Calculated properties

trigonal Hf3Nb3C4 (#156)
functional: MACE-MPA-0 (machine-learned potential)
frequency of the lowest Γ-point optical mode (negative values denote imaginary frequencies): -54.42 1/cm